Calculated properties

Y17MnGa5HfO36 in Cm; r2SCAN; G: 69 GPa; E: 180 GPa
Mg3Al2O3N2 in R3m, No. 160; HSE06+D3; net magnetic moment μ: 0.00 μB/atom